We ran BEEF-vdW on Pt4Se5STe2 (P1) (remark: doubtful: it includes the strain energy of another functional's geometry) and found that its energy of mixing from Pt2Se3Te and Pt2S3Te in the Cm structure is 5.229 meV/atom.

We ran optB88-vdW on Pt$_4$SeS$_5$Te$_2$ (P1) (remark: doubtful: it includes the strain energy of another functional's geometry) and found that its energy of mixing from Pt2Se3Te and Pt2S3Te in the Cm structure is 5.854 meV/atom.

We ran optB88-vdW on Pt$_2$SeS$_2$Te (P1) (remark: doubtful: it includes the strain energy of another functional's geometry) and found that its energy of mixing from Pt2Se3Te and Pt2S3Te in the Cm structure is 11.21 meV/atom.